Simulation summary

When Ni₃MnTe₈ (C2/m) is calculated with r²SCAN+rVV10, the Ni 3d projected DOS at the Fermi level (states/eV per Ni atom) is 0.51, the Mn 3d projected DOS at the Fermi level (states/eV per Mn atom) is 0.42, the Te 5s projected DOS at the Fermi level (states/eV per Te atom) is 0.022 and the Te 5p projected DOS at the Fermi level (states/eV per Te atom) is 0.44.

We ran r²SCAN shifted to the HSE06 gap on ScAm₂TaO₇ (Imma) and found that its n(0) is 2.15, its ε_inf is 4.60, its refractive index at 589 nm is 2.24, its long-wavelength birefringence is 0.075, its Δn at 589 nm is 0.104 and its absorption threshold for vertical transitions at α = 1 μm⁻¹ is 2.75 eV.

When SrCa5Pd6 (Immm) is calculated with r²SCAN, the C11 is 87.0 GPa, the C12 is 49.6 GPa, the C13 is 37.8 GPa, the C22 is 77.2 GPa, the C23 is 48.0 GPa and the C33 is 88.0 GPa.

We ran r²SCAN on Pd₁₂Pt₃Au (P4/mmm) and found that its cell volume per atom is 15.2 Å³ per atom.

We ran r²SCAN on Sc₅Co₂Pd (I4/mcm) and found that its net magnetic moment μ is 0.00 μB per atom.

We ran r²SCAN on Ni2RhBi4 (C2/m) and found that its shear elastic modulus is 38.0 GPa, its Young's modulus E is 98.7 GPa, its negative ratio of transverse to axial strain is 0.30, its mass density is 11.3 g/cm3, its inverse volume compressibility is 81.2 GPa and its elastic anisotropy index Aᵁ is 0.37.

We ran r²SCAN shifted to the HSE06 gap on Ca₅(AsO₄)₃F (calcium arsenate fluoride) (P1̄) and found that its absorption threshold for vertical transitions at α = 1 μm⁻¹ is 6.48 eV, its computed E_onset − Eg is 0.25 eV, its absorption threshold for vertical transitions at α = 10 μm⁻¹ is 7.03 eV, its α_direct at λ = 589 nm is 0.00 per μm and its ideal solar cell efficiency for a 0.5 μm thick absorber with direct absorption only is 0.0 %.

We ran r²SCAN on Ni2NbSb (P63/mmc) and found that its computed energy band gap is 0.00 eV.

When TlMnP3O9 (Pnma) is calculated with r²SCAN+U, the CBM effective mass is 1.50 m0.

When La₃ZnGe₃ (Imm2) is calculated with r²SCAN, the net magnetic moment μ is 0.00 μB per atom.

We ran r²SCAN on Sr2Pt3InGa4 (P-4m2) and found that its C_abs/V of a small sphere in water (400–700 nm) is 25 μm²/μm³ and its C_abs/V of a small sphere in water (700–1350 nm) is 5.4 μm²/μm³.

We ran r²SCAN shifted to the HSE06 gap+SOC on Zn5TeSe4 (R3m) and found that its ordinary index no at 589 nm (E ⊥ c) is 2.72 and its real part of the refractive index for E ∥ c at 589 nm is 2.77.

When TbAl₂Si₂ (P3̄m1) is calculated with r²SCAN (remark: 4f levels left out), the computed energy band gap is 0.00 eV.

We ran r²SCAN on YCo₃H₂ (R3̄m) and found that its n(Y 4d) per atom summed over filled states is 2.3, its centroid of the occupied Y 4d PDOS (EF = 0) is -3.26 eV, its n(Co 3d) per atom summed over filled states is 7.8, its centroid of the occupied Co 3d PDOS (EF = 0) is -2.55 eV, its n(H 1s) per atom summed over filled states is 1.2 and its centroid of the occupied H 1s PDOS (EF = 0) is -6.52 eV.

We ran r²SCAN on Cu₃F₈ (P2₁/c) and found that its computed smallest direct gap is 0.90 eV.

When KNdP₄O₁₂ (potassium neodymium tetraphosphate) (P2₁) is calculated with r²SCAN, the compression modulus is 48 GPa.